Computed values

r²SCAN gives a neutral S vacancy defect (site 1 of 2) in α-Cu$_{2}$BaS$_{2}$ (40-atom cell) an average outward movement of the atoms coordinating the defect site of -0.693 angstrom and a displacement d$_{max}$ of the most displaced host atom of 1.143 angstrom.